{"compound": "Au2AgGe", "space_group": "P4/mmm", "method": "r²SCAN", "shear modulus [GPa]": 16.2, "Young's modulus [GPa]": 46.3, "Poisson ratio": 0.43, "density [g/cm³]": 13.4, "hydrostatic bulk modulus [GPa]": 112, "universal anisotropy index": 3.8}
{"compound": "Ag3BiO3", "space_group": "I41, No. 80", "method": "r²SCAN", "mean Bader charge (Ag) [e]": 0.51, "mean Bader charge (Bi) [e]": 1.83, "mean Bader charge (O) [e]": -1.12}
{"compound": "TaV4B6", "space_group": "Cmmm", "method": "r²SCAN", "volume [Å³/atom]": 9.1}
{"compound": "HfZr5C4", "space_group": "C2/m, No. 12", "method": "r²SCAN", "remark": "metallic, and in good metals electrons carry most of the heat", "bulk over shear modulus": 1.57, "longitudinal sound speed [km/s]": 6.46, "transverse sound speed [km/s]": 3.79, "mean sound speed [km/s]": 4.20, "Debye temperature [K]": 501, "minimum lattice thermal conductivity [W/(m K)]": 1.3}